DFT results

Q: What does HSE give for stannite-type CZTS (uniaxial [100] strain of +1.5%)?
A: The computed direct gap E_g,dir is 1.222 eV, the E_strain is 0.714 meV per atom and the uniaxial stress σ (positive in tension) is 0.778 GPa.